Calculated properties

Formula & Symmetry & System & Method & Remark & Result & observed \\
\hline
NbSi2C3 & #119 & - & PBE & doubtful: it includes the strain energy of another functional's geometry & ΔE_f 0.1 eV/atom & - \\
Hf2NbTi5Si8 (hafnium niobium titanium silicide) & #25 & +2.4% equibiaxial strain in (010), other strain components zero & r2SCAN & - & density of electronic states g(E) within roughly 0.4 eV on either side of the Fermi level 0.535 states/eV per atom; ΔE vs. the undeformed cell 15.12 meV atom⁻¹; avg. in-plane stress (+ = tension) 6.172 GPa & - \\
monoclinic LiYO2 & P21/c & -2.4% biaxial strain in the (001) plane & PBE & - & computed lowest direct bandgap 4.311 eV & - \\
Ga4Cl7 (gallium chloride) & #166 & at p = 6 GPa & PET-OMat-S (machine-learned potential) & - & cell volume per atom 22 Å^3/atom & - \\
ZrPtS2Se2 & #12 & - & PBE+D3(BJ) & - & mean distance d_avg of the 6 nearest atoms from the Zr site 2.599 angstrom & - \\
K2PdC2 (potassium palladium carbide) & #164 & - & PET-MAD-S 1.6 (machine-learned potential) & - & cell volume per atom 24 Å^3/atom & - \\
ZrTi3N4 & Cmmm & +2% uniaxial strain along [100] & r2SCAN & - & density of electronic states g(E) within roughly 0.4 eV on either side of the Fermi level 0.399 states/eV per atom; ΔE vs. the undeformed cell 5.088 meV atom⁻¹; uniaxial stress (+ tensile, − compressive) 8.122 GPa & - \\
Al2NP & #160 & +1% strain applied along the [11-20] axis & PBE+D3(BJ) & without LO-TO splitting & top zone-centre optical mode 646 cm⁻¹ & - \\
Y2GeSiO7 & Pm & - & BLYP & doubtful: it includes the strain energy of another functional's geometry & ΔE_f -3.0 eV/atom & - \\
YPbPS & #123 & +1.2% equibiaxial strain in (001) & PBE & without LO-TO splitting & top zone-centre optical mode 199 cm⁻¹ & - \\
Ga4AlAsPSb3 & Cm & - & PBE & - & ΔE_f -0.2 eV/atom & - \\
SnSiO4 & Cmmm & on the lattice of GeSiO4 & LDA & without LO-TO splitting & top zone-centre optical mode 1047 cm⁻¹ & - \\
NbWSe4 (niobium tungsten selenide) & #187 & - & SevenNet-l3i5 (machine-learned potential) & doubtful: it includes the strain energy of another functional's geometry & ΔE_f -0.7 eV/atom & - \\
intermetallic CoAg2Al5 & #164 & - & PET-OMat-S (machine-learned potential) & - & arithmetic mean of the Voigt and Reuss shear moduli 27.57 GPa; Young's modulus E in the Hill approximation 75.09 GPa; elastic stiffness c11 129.1 GPa; elastic stiffness c12 67.60 GPa; elastic stiffness c13 69.94 GPa; elastic stiffness c33 142.6 GPa & - \\
MgZn2O3 & P3m1 & - & r2SCAN & - & ΔE_f -2.0 eV/atom & - \\
MgSnO2 (magnesium tin oxide) & #74 & Imma-type ordering & PBE & - & cell volume per atom 18 Å^3/atom & - \\
Ti4S3Se3Te2 & #6 & in the unit cell of Mo4S3Se3Te2 & LDA & doubtful & density of electronic states g(E) within roughly 0.4 eV on either side of the Fermi level 0.658 states/eV per atom & - \\
PbVO3 (lead vanadium oxide) & #99 & +1.6% equibiaxial strain in (110) & PBEsol & - & computed E_gap 0.0 eV & - \\
LuNi2B2C & #139 & +3% equibiaxial strain in (001) & PBE & - & density of electronic states g(E) within roughly 0.2 eV on either side of the Fermi level 0.446 states/eV per atom & - \\
In2Ga2SSe3 & #156 & +1.5% equibiaxial strain in (0001) & PBE+D3(BJ) & - & lattice constant a 3.911 angstrom; c-axis lattice parameter 16.13 angstrom; ρ 4.957 g/cc; average nearest-neighbor distance 2.552 angstrom; shortest center-to-vertex distance in the S coordination polyhedron 2.540 angstrom; largest S–ligand distance in the first coordination shell 2.540 angstrom & - \\
SbBN2 & #164 & - & LDA & - & ΔE_f 0.1 eV/atom & - \\
WZ InAs & - & in the unit cell of InP & PET-MAD-S 1.6 (machine-learned potential) & - & arithmetic mean of the Voigt and Reuss shear moduli 21.64 GPa; Young's modulus E in the Hill approximation 59.94 GPa; elastic stiffness c11 117.7 GPa; elastic stiffness c12 77.67 GPa; elastic stiffness c13 61.73 GPa; elastic stiffness c33 144.9 GPa & unstrained InAs (F-43m): shear modulus 30.5 GPa (isotropic average), Young's modulus 74 GPa \\
Ba2SrTi3O9 (barium strontium titanium oxide) & #164 & -1% strain applied along the [11-20] axis & PBE & - & ΔE vs. the undeformed cell 1.178 meV atom⁻¹; uniaxial stress (+ tensile, − compressive) -2.759 GPa & - \\
BaTi2HfO6 (barium titanium hafnium oxide) & #155 & at p = 6 GPa & PBEsol & - & density of electronic states g(E) within roughly 0.2 eV on either side of the Fermi level 0.442 states/eV per atom; spin polarization P close to the Fermi level 25.71 %; maximum site-projected spin moment 0.481 Bohr magnetons & - \\